Calculated properties

compound & system & functional & remark & result \\
\hline
(0001)-oriented α-Al$_{2}$O$_{3}$ with a hydroxylated surface (15.3 bridging OH sites/nm²) & band of the O-H stretch of OH bonded to two Al (3 modes per cell) at the reacting site after the step O-H* + (O)2MoF4* → (O)3MoF3* + HF (earlier: MoF6 binds at O-H and loses F as HF, then the grafted group loses F as HF to another O-H), 1.4 nm² cell & DFT-PBEsol & not checked against measurements; the product may have lower forms; rough, from few k-points & sum of the two in-plane components of the infrared intensity per cell 45 km/mol \\
SiO$_{2}$(101) (α-cristobalite, 4.9 single silanols/nm²) & band of the skeletal bend at CH bonded to two C and Hf (mixed with the bend of CH bonded to two C and Hf; skeletal bend at Hf bonded to six C and two O; the highest in wavenumber of 3 such; one mode per cell) at the reacting site after the step O-H* + Hf(MeCp)2Me(OMe) → O-Hf(MeCp)Me(OMe)* + MeCpH, 1.6 nm² cell & DFT-PBEsol & not checked against measurements; the product may have lower forms & I$_{IR}$ per cell (E ⊥ surface) 3.3 km/mol \\
adsorbate-free Ru(0001) & band of the umbrella of CH3 bonded to N (mixed with the antisymmetric deformation of CH3 bonded to N; 7 modes per cell) at the reacting site after the step Hf(NMe2)4 → Hf(NMe2)3* + NMe2*, 1.0 nm² cell & DFT-PBEsol & not checked against measurements; the product may have lower forms & I$_{IR}$ per cell (E ⊥ surface) 2.5 km/mol \\
β-Si$_{3}$N$_{4}$(0001) covered with NH$_{2}$ (6.0 nm⁻²) and NH (6.0 nm⁻²) & band of the symmetric N-H stretch of hydrogen-bonded NH2 bonded to Si (one mode per cell) at the reacting site after the step N-H* + Ru(EtCp)(dmpd) → N-Ru(EtCp)* + Hdmpd (dmpd = 2,4-dimethylpentadienyl), 1.5 nm² cell & DFT-PBEsol & not checked against measurements; the product may have lower forms; rough, from few k-points & sum of the two in-plane components of the infrared intensity per cell 5.5 km/mol \\